DFT results

Ba3GaTiN4 (C2/c) by DFT (r2SCAN) → heat of formation -1.03 eV atom⁻¹
In4B (R-3) by DFT (r2SCAN) → atomic volume 23.7 Å^3/atom
Y2Si5 (C2/m) by DFT (r2SCAN) → total magnetic moment per atom 0.00 μB per atom
Bi3CuO6 (P2/m), (110) slab by r2SCAN+U+rVV10 → surface energy per unit area 0.58 J/m2
Mg4Si2O7(OH)2 (Imm2) by r2SCAN+rVV10 → atomic volume 13.6 Å^3/atom
AlTiS3 (I41/amd) by r2SCAN+rVV10 → atomic volume 18.9 Å^3/atom
Cd3Fe9O16 (Cc) by r2SCAN+U → atomic volume 11.6 Å^3/atom
B3NO6 (P1) by hybrid DFT (HSE06) → computed VBM–CBM gap 2.43 eV